First-principles data

Compound	Space group	Case	Theory	Result	observed
rock-salt GaN (0 0 1) surface	-	10.7 Å slab	WC	γ_surf 1.1 J m⁻²	-
cubic CdS (1 1 0) surface	F-43m	16.8 Å slab	HSE06@PBE	calculated minimum vertical band gap 2.218 eV	bulk CdS (sphalerite, F-43m): band gap = 2.42 eV (298 K)